With rev-vdW-DF2, we obtain for CH3NH(a) → CH3(a) + NH(a), RuAl(110), Al/Ru termination a transition-state C–N bond length for the bond being broken of 1.94 Å, a magnitude of the imaginary vibrational wavenumber at the saddle point, slab kept rigid of 637 cm-1, a q_ads(TS), net Bader charge of -0.79 e and a ZPE correction to the forward barrier of -0.14 eV. Calculations on the reaction CH3CH(CH)NCHCNC(CH3)CH3* → CH3C(CH3)NCCHN* + CH3CHCH* on Co/Si-terminated CoSi2(110) with rev-vdW-DF2 yield a transition-state C–N bond length for the bond being broken of 2.01 Å, a magnitude of the imaginary vibrational wavenumber at the saddle point, slab kept rigid of 385 cm-1, a q_ads(TS), net Bader charge of -2.23 e and a ZPE correction to the forward barrier of -0.07 eV.